First-principles data

At the r2SCAN+rVV10 level, the etch step (*Si)(*SiH)2Si• + SF6(g) → (*Si)(*SiH)2SiF + SF5(g) (the dangling bond taking F from SF6) on Si(110), with one H on each top Si atom (1.25 nm² cell) shows a length of the new Si-F bond in the product of 1.62 Å. At the r2SCAN+rVV10 level, the etch step (*Ge)(*GeF)(*Si)SiF + F2(g) → (*GeF)(*Si)SiF2 + *GeF (F2 breaking the Si-Ge back bond) on (2×1)-reconstructed Si0.5Ge0.5(100) surface with each dimer atom terminated by one fluorine atom (Si site, nearest neighbors before the step: F 1.59 Å, Si 2.35 Å, Ge 2.39 Å, Ge 2.47 Å, bond broken: 2.39 Å, cell area: 1.22 nm²) (remark: one random arrangement of the alloy) shows a length of the new Si-F bond in the product of 1.58 Å and a length of the new Ge-F bond in the product of 1.81 Å.